Computed values

With HSE06, we obtain for O vacancy close to the Si(001)/Al2O3 interface (5.4 Å into the amorphous Al2O3 from interface 1, the upper (001) face of Si against Al2O3, at a site bonded to 4 Al, Fermi level at the VBM of Si, against O2 molecules) (remark: one site in one model; not converged with the cell's size; a lower structure may be missing; not checked against measurements) a formation energy (charge +2) of 3.37 eV.
Calculations on CHCHCCHCHCHC on the (111) surface of rhodium with RPBE//rev-vdW-DF2 (remark: the same calculation in rev-vdW-DF2 missed its lab check) yield a formation energy (against CH4(g) and H2(g)) of 8.87 eV.